Computed values

YPtSb (F-43m) / r2SCAN+rVV10, harmonic / r²SCAN maximum phonon frequency ω_max: 209 cm⁻¹ / max. imag. phonon freq. (r2SCAN, listed as negative, 0 if none): 0 cm⁻¹ / softest optical mode frequency at the Γ point (r2SCAN, negative for an unstable mode): 129 cm⁻¹ / Sb phonon band center from r2SCAN: 134 cm⁻¹ / square root of the one-axis MSD of antimony atoms at 298 K from vdW-corrected r²SCAN: 0.070 Å
half-Heusler ScPtSb / r2SCAN+rVV10, harmonic / r²SCAN maximum phonon frequency ω_max: 271 cm⁻¹ / max. imag. phonon freq. (r2SCAN, listed as negative, 0 if none): 0 cm⁻¹ / softest optical mode frequency at the Γ point (r2SCAN, negative for an unstable mode): 157 cm⁻¹ / Sb phonon band center from r2SCAN: 148 cm⁻¹ / r2SCAN rms vibrational amplitude of Sb per Cartesian direction at 0 K: 0.0325 Å / mean force constant of Sb (r2SCAN): 170 N/m